Simulation summary

Sc4SiSe3 (I4/mmm), -1% [100] uniaxial strain / PBEsol / lowest optical phonon at the zone centre (negative if imaginary): 94.68 cm⁻¹
Ca3Hf2PbO9 (P-3m1) / PBEsol / lowest optical phonon at the zone centre (negative if imaginary): -215.6 cm⁻¹ / mean electronic relative permittivity: 4.553 / long-wavelength refractive index (mean over directions): 2.134 / birefringence (extraordinary less ordinary index): 0.008
HfSnPtSe6 (R3), +2.4% equibiaxial strain in (0001) / HSE06+D3(BJ) / lowest optical phonon at the zone centre (negative if imaginary): 39.98 cm⁻¹
LaZn4Si3 (P4/mmm) / PBEsol / lowest optical phonon at the zone centre (negative if imaginary): 64.47 cm⁻¹
SnGe2Si5 (Pmm2) / PET-OMat-S (machine-learned potential) / lowest optical phonon at the zone centre (negative if imaginary): 69.91 cm⁻¹
RhGe2 (I4/mcm) / r²SCAN / lowest optical phonon at the zone centre (negative if imaginary): 100.8 cm⁻¹
ordered BBr0.5I2.5 (Pm), under 4 GPa pressure / PET-OMat-S+D3(BJ) (machine-learned potential) / lowest optical phonon at the zone centre (negative if imaginary): 28.27 cm⁻¹
wurtzite ZnS, +1% equibiaxial strain in (10-10) / PBEsol / lowest optical phonon at the zone centre (negative if imaginary): 71.49 cm⁻¹ / mean lattice thermal conductivity at 300 K: 38.36 W/(m K) / lattice thermal conductivity across the c axis at 300 K: 37.61 W/(m K) / lattice thermal conductivity along the c axis at 300 K: 39.86 W/(m K) / mean lattice thermal conductivity at 300 K with a single isotope of each element: 42.81 W/(m K); vs lab value: unstrained ZnS (F-43m): thermal conductivity 27 W/(m K) (m-ZnS grade); unstrained ZnS (phase not stated): thermal conductivity 0.27 W/(cm K) (300 K, pulse method); unstrained ZnS (wurtzite, P63mc): thermal conductivity 27 W/(m K) (in the basal plane)